First-principles data

Formula	Space group	Theory	Electric field gradient Vzz at Cu [×10²¹ V/m²]	η of the EFG at Cu	Cu quadrupolar coupling magnitude [MHz]	Highest nuclear quadrupole resonance frequency of copper [MHz]	Electric field gradient Vzz at In [×10²¹ V/m²]	η of the EFG at In
Cu2In2TeS3	C2	r2SCAN	2.41	0.13	12.8	6.43	-1.44	0.94